crystal & symmetry & system & functional & remark & result \\
\hline
reaction Ir(EtCp)* → Ir(cyclo[C(CH2CH2)CHCHCHCH])* + H* on Ir(100) & - & - & RPBE//rev-vdW-DF2 & - & activation energy from the adsorbed reactant 0.97 eV \\
Al(acac)(CH3)2 adsorbed on Al/Cu-terminated θ-CuAl2(101) & - & acac: acetylacetonate & optB88-vdW//rev-vdW-DF2 & the same calculation in rev-vdW-DF2 missed its lab check on binding energies & ΔG_ads (harmonic approximation, 200 °C, 10 Pa) 0.25 eV; ΔG_ads (harmonic approximation, 300 °C, 10 Pa) 0.58 eV; ΔG_ads (harmonic approximation, 400 °C, 10 Pa) 0.90 eV \\
ClF3 adsorbate on OH/NH-terminated β-Si3N4(0001) (6.0 OH nm⁻², 6.0 NH nm⁻²) & - & coverage 0.67 per nm², reacted: split into F2Cl (unbound) and F (unbound), 1 Cl-F bond opened & RPBE-D3//r2SCAN+rVV10 & not checked against measurements; the surface is metastable, as it has a lower form; other products may be lower & reactive chemisorption energy, gas-phase reference (negative = exothermic) -1.23 eV \\
clean (110) InP & - & reaction Te(C2H5)2(g) → TeC2H5* + C2H5* (dissociative adsorption; TeC2H5 goes to the In atom and C2H5 to the P atom) at two bonded surface atoms (bare In and bare P), 1.47 nm² cell & rev-vdW-DF2//r2SCAN+rVV10 & not checked against measurements & reactant adsorption energy (negative if bound) -1.37 eV; relative energy of the product (non-interacting reactants taken as zero) -1.66 eV \\
α-cristobalite SiO2(101) slab with single (Q3) silanols at a coverage of 4.9 nm⁻² & - & Zn atom (in CH3O3Zn; bonded to 2 O, and to 2 O of the surface) of the adsorbed product of the step O-ZnMe* + O3 → O-Zn(OOOMe)* (earlier: ZnMe2 binds at O-H and loses Me as CH4), coverage 0.61 per nm² & r2SCAN+rVV10 & the product may have lower forms & d_min(Zn–O) 1.90 Å; length of the longest zinc–oxygen bond 2.24 Å; min. Zn-O bond length (to surface) 1.80 Å; maximum Zn–O bond distance to the substrate 2.18 Å; vertical position with respect to the top non-H surface atom prior to adsorption 0.5 Å \\
ferroelectric LiNbO3 & R3c & Ir on Nb's site, in the growth that favours it most, with chemical potentials relative to the elements of -0.66 eV for Ir and -7.72 eV for Nb & r2SCAN with HSE06 band edges & not checked against measurements & defect formation energy at the valence band maximum (q = -2) 7.11 eV; defect formation energy E^f for a mid-gap Fermi level 1.29 eV \\
fluorosilicate glass (SiOF) with 7% F (modelled as Si36F8O68) & - & reaction Si-O + HBr → Si-Br + H-O of one molecule with one Si-O bond, at one 1.59 Å bond picked as typical, with the attacked Si bonded to 1 F and 3 O, and the leaving O to 2 Si at an angle of 153° to the bond & PBE0-D3(BJ) on r2SCAN+rVV10 geometries & the glass is a bond-switching model; the attacked bond doesn't fully break & calculated HOMO–LUMO gap of the transition-state cell at Γ 6.28 eV; calculated Γ–Γ gap of the periodic cell in the product configuration 6.84 eV \\
Sc–O bond cleavage in Sc(OH)2(H2O)-OSc(OH)2(H2O) (a cluster model of Sc2O3) by F⁻ in aqueous solution & - & 3 further explicit waters, etchant at 1 mol/L, a path on which the metal first binds the new group & PBE0-D3(BJ)/SMD//B3LYP-D4 & this method missed its lab check; includes the metal's uptake of water; the metal may hold too few waters; forms with a further bridge, which can be much lower, were left out & free energy of the pre-reaction complex with respect to the isolated reactants at 25 °C -35.8 kJ/mol; ΔG_TS1 relative to the sum of the isolated reactants (Sc–F bond making, T = 25 °C) -6.6 kJ/mol; Gibbs free energy of TS2 (Sc–O bond cleavage with H transfer) relative to the separated reactants at 25 °C -31.0 kJ/mol; product-complex free energy at 25 °C, referenced to the free reactants -38.0 kJ/mol \\
Al2O3 on Ge(001) & - & O atom (bonded to 2 Al at 1.80 to 1.96 Å and 1 Ge at 1.89 Å; 2.1 Å from the defect's centre; 1.8 Å into the amorphous Al2O3 from the interface) at a Ge dangling bond (backed by three Ge) with added F (charge 0; 0.4 Å into the amorphous Al2O3 from the interface) in a stack & r2SCAN ΔSCF on HSE06 geometries & atoms' shifts narrowly missed their lab check; one small model of the interface; the defect has rebonded away from its first site & O 1s core-level shift relative to the same atom in the defect-free structure 0.15 eV \\
rutile TiO2 with 1 Sr for Ti and 2 Ta for Ti in 16 formula units & - & lowest arrangement found, stress-free, space group P1, the ideal rutile cell's axes a ≤ b, single domain at 0 K and fixed strain & PBEsol & the same calculation in r2SCAN+rVV10 missed its lab check; the rutile cell can't hold a distortion that may lower it; the cell is polar, so this may be a frozen ferroelectric's response; undoped rutile TiO2 comes out much too soft & Tr(ε_static)/3 153; static κ along the a axis 127; total (electronic + ionic) dielectric constant along b 134; c-axis static κ 198 \\
adatom of fluorine on the NiSi(010) surface terminated by a mixed nickel–silicon layer & - & axes b < a < c, the most weakly bound atom of an adsorbed layer of 10.4 F atoms/nm² (6 per cell), with the others left on the surface, most stable site & rev-vdW-DF2 & metastable, as a structure with a displaced host atom lies lower & perpendicular height of fluorine measured from the outermost atoms of the clean surface 1.89 Å; d_min(F–Si) 1.65 Å; shortest distance from this fluorine atom to another fluorine atom of the layer 2.47 Å; QTAIM charge of F -0.80 e \\
2H-molybdenum diselenide & - & palladium substitutional on molybdenum (PdMo) & DD-RSH-CAM & less sure for a partly filled d or f shell & trap level Et − Ev (0/+) 0.14 eV; trap depth Ec − Et (0/+) 1.24 eV; trap level Et − Ev (-/0) 0.66 eV; trap depth Ec − Et (-/0) 0.72 eV \\
second transition state in the aqueous cleavage of the Si-O bond of Si(OH)2-O in the ring Si(OH)2O(SiH2O)4 (a cluster model of SiO2) by HO2⁻ (keeping its O-O bond) & - & 3 further explicit waters, etchant at 1 mol/L, associative path; at this point: Si-O breaks & B3LYP-D4/C-PCM & - & Si–O(leaving group) distance 2.375 Å; imaginary frequency magnitude 181 cm-1 \\
indium zinc oxide (amorphous, 2 In per 1 Zn) & - & O atom (bonded to 3 In and 1 Zn; 3.20 Å from the defect) at an O vacancy holding two H (charge 0; as two H on metals; the missing O was bonded to 4 In; nearest metals In at 1.9 Å, In at 2.1 Å, In at 2.4 Å, In at 2.6 Å and In at 3.4 Å) & r2SCAN & such values missed their lab check; a learned potential made the glass & ¹⁷O quadrupolar coupling constant C_Q 2.36 MHz; quadrupole asymmetry parameter η 0.24 \\
rhombohedral indium gallium zinc oxide & R3m, rhombohedral & chromium substitutional on indium (CrIn), ordered model, neutral, 3 unpaired electrons, 1e20 defects/cm³, 300 K, relaxation-time approximation & r2SCAN + T-matrix and Boltzmann transport & this method missed its lab check; leaves out scattering by the defect's spin or reorientation; the real, disordered material conducts heat much less well & MFP at the 50% point of the phonon thermal conductivity accumulation function 170 nm \\
a Ga vacancy with added 3 H near the interface of pseudomorphic Al0.25Ga0.75N on GaN(0001) & - & 4.2 Å into the Al0.25Ga0.75N from interface 1, the Ga face, (0001), of GaN against Al0.25Ga0.75N & r2SCAN & one site in one model; not checked against measurements & E_pass (vs. H2 molecules, EF at GaN midgap, exothermic if negative) -6.59 eV \\